Computed values

When interstitial Al in GeAsSe (Pnna) is calculated with r²SCAN+rVV10 with HSE06 band edges (remark: a lower state may be missing; an unsure finite-size correction), the E(1+/3+) - E_VBM is 1.10 eV and the E_CBM - E(1+/3+) is 1.17 eV.